Computed values

When dissociative electron ionisation of an isolated BClI2 molecule giving neutral BClI, I⁺ and 2 outgoing electrons is calculated with ωB97M-V//ωB97X-D3(BJ) (remark: not checked against measurements), the thermochemical threshold energy at 0 K is 13.69 eV.

We ran CCSD(T)//ωB97X-D3(BJ) on the RuHCl2 + H⁻ channel of DEA to gaseous RuH2Cl2 (remark: not checked against measurements) and found that its thermochemical threshold energy at 0 K is 1.73 eV.

When electron-impact ion-pair formation from gas-phase Si(O)HBr giving rearranged Si(O)H⁺ and Br⁻ is calculated with r2SCAN-D4//ωB97X-D3(BJ) (remark: not checked against measurements), the thermochemical threshold energy at 0 K is 7.03 eV.

When the gas-phase dissociative electron attachment e⁻ + Mo(NtBu)2Cl2 → Mo(NtBu)2Cl + Cl⁻ is calculated with r2SCAN-D4//ωB97X-D3(BJ) (remark: not checked against measurements), the thermochemical threshold energy at 0 K is 0.75 eV.

We ran ωB97M-V//ωB97X-D3(BJ) on the gas-phase dissociative ionization e⁻ + Mo(C4H6)(CO) → Mo(CO) + 1,3-C4H6⁺ + 2 e⁻ (ligand: butadiene) (remark: not checked against measurements; unsure, as CCSD(T) disagrees) and found that its thermochemical threshold energy at 0 K is 11.59 eV.

We ran ωB97M-V//ωB97X-D3(BJ) on the gas-phase dissociative electron attachment e⁻ + ZrCp(NH2)2 → ZrCp(NH2) + NH2⁻ (remark: not checked against measurements) and found that its thermochemical threshold energy at 0 K is 3.73 eV.

When gas-phase NH2⁺ formation via e⁻ + MoO2(NH2)2 → MoO2(NH2) + NH2⁺ + 2e⁻ is calculated with CCSD(T)//ωB97X-D3(BJ) (remark: not checked against measurements; some of this molecule's thresholds have a large triples correction), the thermochemical threshold energy at 0 K is 14.89 eV.

When the gas-phase ion-pair formation e⁻ + MgCp(SH) → Mg(SH)⁺ + Cp⁻ + e⁻ is calculated with r2SCAN-D4//ωB97X-D3(BJ) (remark: not checked against measurements), the thermochemical threshold energy at 0 K is 9.11 eV.